Formula	Space group	Functional	Drude plasma frequency [eV]	v_F,rms [×10⁵ m/s]	Product of resistivity and mean free path [×10⁻¹⁶ Ω m²]	min. plasma freq. [eV]	Plasma frequency along the direction where it is highest [eV]	Resistivity–mean free path product along the best axis [×10⁻¹⁶ Ω m²]
La5Sc4Si4	I4/m	DFT (r2SCAN)	0.97	1.40	77.0	0.85	1.18	54.4
Ca2Pt4AgSi3	P-4m2	DFT (r2SCAN)	4.71	5.62	12.9	3.87	5.09	10.7